Calculated properties

r2SCAN-D4//ωB97X-D3(BJ) run on gas-phase dissociative ionization e⁻ + MeNHNH2 → CH3NHNH⁺ + H + 2 e⁻, parent molecule: methylhydrazine finished: thermochemical threshold energy at 0 K = 10.33 eV
r2SCAN-D4//ωB97X-D3(BJ) run on GaF₂⁺ + I + 2e⁻ channel in electron ionization of gaseous GaF₂I (remark: not checked against measurements) finished: thermochemical threshold energy at 0 K = 12.29 eV
B2GP-PLYP-D3(BJ)//ωB97X-D3(BJ) run on ionizing electron–Ru(CO)₃(PH₃) collision in the gas phase that yields the Ru(CO)₂(PH₃) cation, a neutral CO fragment and 2 free electrons (remark: not checked against measurements) finished: thermochemical threshold energy at 0 K = 9.08 eV
B2GP-PLYP-D3(BJ)//ωB97X-D3(BJ) run on gas-phase DEA reaction NiOCl + e⁻ → NiCl + O⁻ (remark: not checked against measurements; spin-contaminated; an electronic state is unsure) finished: thermochemical threshold energy at 0 K = 2.24 eV
B2GP-PLYP-D3(BJ)//ωB97X-D3(BJ) run on gas-phase dissociative electron attachment e⁻ + Al(tBu)3 → Al(tBu)2⁻ + tBu (remark: not checked against measurements) finished: thermochemical threshold energy at 0 K = 1.76 eV
ωB97M-V//ωB97X-D3(BJ) run on gas-phase dissociative ionization e⁻ + GaMe2(OiPr) → GaMe(OiPr) + CH3⁺ + 2 e⁻ (remark: not checked against measurements) finished: thermochemical threshold energy at 0 K = 12.95 eV
B2GP-PLYP-D3(BJ)//ωB97X-D3(BJ) run on CoO + H⁺ + 2e⁻ channel in the electron ionization of gas-phase Co(O)H (remark: not checked against measurements; spin-contaminated) finished: thermochemical threshold energy at 0 K = 16.69 eV
ωB97M-V//ωB97X-D3(BJ) run on ScFCl + Cl⁺ + 2e⁻ channel in the electron ionization of gas-phase ScFCl₂ (remark: not checked against measurements) finished: thermochemical threshold energy at 0 K = 18.16 eV
ωB97M-V//ωB97X-D3(BJ) run on gas-phase dissociative electron attachment e⁻ + BH2(NHMe) → BH(NHMe)⁻ + H (remark: not checked against measurements) finished: thermochemical threshold energy at 0 K = 4.57 eV
B2GP-PLYP-D3(BJ)//ωB97X-D3(BJ) run on gas-phase ion-pair formation e⁻ + BH2(NHMe) → BH(NHMe)⁺ + H⁻ + e⁻ (remark: not checked against measurements) finished: thermochemical threshold energy at 0 K = 10.52 eV
CCSD(T)//ωB97X-D3(BJ) run on gas-phase dissociative electron attachment e⁻ + SiMe(NCO) → Si(NCO)⁻ + CH3 (remark: not checked against measurements) finished: thermochemical threshold energy at 0 K = 1.82 eV
ωB97M-V//ωB97X-D3(BJ) run on TaFCl₃⁺ + Cl + 2e⁻ channel in electron ionization of gaseous TaFCl₄ (remark: not checked against measurements) finished: thermochemical threshold energy at 0 K = 11.08 eV